Computed values

BaPbBiSbS6 in Cm; r²SCAN (remark: doubtful: it includes the strain energy of another functional's geometry); energy relative to the composition-weighted average of Ba₂BiSbS₆ and Pb₂BiSbS₆ in their C2/m forms -2.069 meV atom⁻¹